| Compound | Symmetry | System | Method | Remark | B 1s core-level shift relative to the perfect crystal [eV] |
|---|---|---|---|---|---|
| h-BN | P63/mmc | O on N's site, at the measured lattice, charge +1, atom: B with 2 N at 1.41 Å and 1 O at 1.49 Å, 1.5 Å from the defect | PBEsol ΔSCF on r2SCAN geometries | such values missed their lab check, which had only other elements | 2.43 |